With PBE+D3(BJ), we obtain for ReVS4 in P-6m2 an average DOS within approximately ±0.2 eV of the Fermi level of 0.895 states/eV per atom.
Calculations on Al3BN4 in No. 6 (under an applied pressure of 8 GPa) with GW (G0W0 from PBEsol) yield a calculated bandgap energy of 5.93 eV.
With PBE, we obtain for AlB2Fe2La2 in No. 15 a cell length a of 16.12 Å, a b of 5.936 Å, a cell length c of 10.14 Å and a lattice angle β of the conventional cell of 112.7 °.
With PET-MAD-S 1.6 (machine-learned potential), we obtain for N3NbTaTi in No. 12 an atomic volume of 10.3 Å³/atom.
With LDA, we obtain for a 2D form of S2Sn (biaxially strained in plane by +4.5%) a CBM depth below vacuum of 5.61 eV.
Calculations on Li3Ga in Fm-3m (+1% uniaxial strain along [111], other dimensions held) with rev-vdW-DF2 yield an average DOS within approximately ±0.2 eV of the Fermi level of 0.403 states/eV per atom and a mean Fermi velocity ⟨v_F⟩ of 8.019 10⁵ m/s.
With r2SCAN, we obtain for YIr5 in P6/mmm a lowest Γ-point phonon frequency excluding acoustic modes (imaginary reported as negative) of -45.31 1/cm.
With LDA, we obtain for PbSe2Sn3Te2 in No. 139 an atomic volume of 28.3 Å³/atom.